{"compound": "R-3m Sb2Te3(0001) on P4/nmm BiOF(001)", "method": "r2SCAN+rVV10", "work of separation [J/m²]": 0.311, "shortest interatomic distance across the interface [Å]": 3.41, "interface dipole [eV]": -0.163}
{"compound": "AlSb(110) (F-43m) with a CsGeI3(11-20) (R3m) overlayer", "method": "r2SCAN+rVV10 with HSE06 band edges", "hole barrier from CsGeI3 into AlSb [eV]": -1.00, "electron barrier from AlSb into CsGeI3 [eV]": -1.49}
{"compound": "junction between In0.375Al0.625Sb and GaAs0.125Sb0.875 on GaSb(001)", "method": "HSE06+SOC", "electron barrier from In0.375Al0.625Sb into GaAs0.125Sb0.875 [eV]": -0.606, "hole barrier from In0.375Al0.625Sb into GaAs0.125Sb0.875 [eV]": -0.136, "calculated band gap Eg of In0.375Al0.625Sb [eV]": 1.18, "calculated band gap Eg of GaAs0.125Sb0.875 [eV]": 0.438}
{"compound": "NbPd3(001) (I4/mmm)/InAs(100) (F-43m) interface", "method": "r2SCAN+rVV10 with HSE06 band edges", "remark": "this method failed a lab check: a barrier's change between two metals on one substrate", "electron injection barrier [eV]": -0.0358, "hole injection barrier [eV]": 0.327}
{"compound": "junction between β-Ga2O3 and β-AlGaO3 on β-AlIn0.25Ga0.75O3(−201)", "method": "a dielectric-dependent hybrid+SOC", "electron barrier from β-Ga2O3 into β-AlGaO3 [eV]": 0.855, "calculated band gap Eg of β-Ga2O3 [eV]": 5.10, "calculated band gap Eg of β-AlGaO3 [eV]": 6.12}
{"compound": "NbSe2(0001) (P63/mmc)/In2Ge2O7(110) (C2/m) interface", "method": "r2SCAN+rVV10 with HSE06 band edges", "remark": "this method failed a lab check: a barrier's change between two metals on one substrate", "electron injection barrier [eV]": 1.28, "hole injection barrier [eV]": 2.60}
{"compound": "LaVO4(010) (P21/c) with an InSe(0001) (R3m) overlayer", "method": "r2SCAN+rVV10 with HSE06 band edges", "hole barrier from InSe into LaVO4 [eV]": 2.56, "electron barrier from LaVO4 into InSe [eV]": -1.43}
{"compound": "junction between In0.875Al0.125As and InAs0.4375P0.5625 on InAs0.4375P0.5625(001)", "method": "HSE06+SOC", "electron barrier from In0.875Al0.125As into InAs0.4375P0.5625 [eV]": 0.0908, "hole barrier from In0.875Al0.125As into InAs0.4375P0.5625 [eV]": 0.202, "calculated band gap Eg of In0.875Al0.125As [eV]": 0.583, "calculated band gap Eg of InAs0.4375P0.5625 [eV]": 0.876}